Simulation summary

[ωB97M-V/C-PCM//B3LYP-D4] the aqueous cleavage of the Si-Si bond of Si(SiH3)(PH2)(OH)-SiH3 (a cluster model of silicon with phosphorus) by HF2⁻, 3 further explicit waters, etchant at 1 mol/L, associative path (remark: this method missed its lab check): Gibbs free energy of activation ΔG‡ at 25 °C for the greatest climb from the reactants or any previously reached minimum = 73.3 kJ mol⁻¹, log10 of the per-bond transition state theory rate in s⁻¹ at 25 °C in 1 M etchant = -0.1
[ωB97M-V/C-PCM//B3LYP-D4] aqueous cleavage of the Si-N bond of Si(NHSiH3)2F-NHSiH3 (a cluster model of silicon nitride) by NH2OH (by its O), 3 further explicit waters, etchant at 1 mol/L, associative path (remark: this method missed its lab check; ωB97M-V's Si-N barriers are far below those from measured etch rates): Gibbs free energy of activation ΔG‡ at 25 °C for the greatest climb from the reactants or any previously reached minimum = 75.1 kJ mol⁻¹, log10 of the per-bond transition state theory rate in s⁻¹ at 25 °C in 1 M etchant = -0.4